Simulation summary

- WMo₃Se₂Te₆ (P3m1, trigonal), neutral Se_Te defect (site 5 of 6), 36 atoms per supercell, pure elements as reference: SevenNet-0 (machine-learned potential) (remark: doubtful: it includes the strain energy of another functional's geometry) ΔE_f -0.74 eV
- PtZn₂ (Fm3̄m, cubic), neutral V_Zn defect, Zn-rich limit, 24-atom supercell: PET-OMat-S (machine-learned potential) ΔE_f 1.67 eV
- 1T-HfS₂, neutral Hfᵢ defect, biaxially strained by -3% in the (0001) plane, supercell of 27 atoms, hafnium-rich: SCAN (remark: doubtful: it includes the strain energy of another functional's geometry) ΔE_f -1.13 eV
- rock-salt MgTe, neutral V_Mg defect, Te-rich limit, 54-atom supercell: LDA (remark: doubtful: it includes the strain energy of another functional's geometry) ΔE_f 1.19 eV
- WMoSeTe₃ (P3m1, trigonal), neutral Seᵢ defect, 24 atoms per supercell, pure elements as reference: rev-vdW-DF2 ΔE_f 2.98 eV
- Ga₃N₂P (P3m1, trigonal), neutral V_N defect (site 1 of 4), 36 atoms per supercell, pure elements as reference: PET-MAD-S 1.6 (machine-learned potential) ΔE_f 2.58 eV
- GeSi2N4 (P21/m), neutral Si-on-Ge antisite, 28-atom cell, from the pure elements: PBEsol ΔE_f -2.42 eV
- 2H-SiC, neutral C_Si defect, C-rich limit, 36-atom supercell: PBE ΔE_f 3.02 eV
- HfTiS₂Se₂ (P2/m, monoclinic), neutral V_Ti defect, 24 atoms per supercell, pure elements as reference: PBE+D3(BJ) ΔE_f 6.58 eV
- GeSnSSe (R3m), neutral Sn vacancy, 28-atom cell, from the pure elements: PBEsol (remark: doubtful) ΔE_f 0.88 eV
- BaCdSnH₂ (P3m1, trigonal), neutral Sn_Cd defect, 40 atoms per supercell, pure elements as reference: PBE+D3 (remark: doubtful: it includes the strain energy of another functional's geometry) ΔE_f 0.67 eV
- HfZrO₄ (P4̄m2, tetragonal), neutral V_Hf defect, 24 atoms per supercell, pure elements as reference: PBE ΔE_f 16.16 eV
- AlIn₅P₂As₃Sb (P1, triclinic), neutral V_P defect (next to 4 In), 36 atoms per supercell, pure elements as reference: PBE (remark: doubtful) ΔE_f 2.05 eV
- GaBP₂ (R3m, rhombohedral), neutral P_Ga defect, 28 atoms per supercell, pure elements as reference: rSCAN (remark: doubtful: it includes the strain energy of another functional's geometry) ΔE_f 1.62 eV
- NbTi3O8 (Cmmm), neutral O vacancy (site 2 of 3), 24-atom cell, from the pure elements: r2SCAN ΔE_f 6.12 eV
- Sn₂GeSiO₈ (P2, monoclinic), neutral V_Sn defect (site 1 of 2), 48 atoms per supercell, pure elements as reference: PBE (remark: doubtful: it includes the strain energy of another functional's geometry) ΔE_f 10.52 eV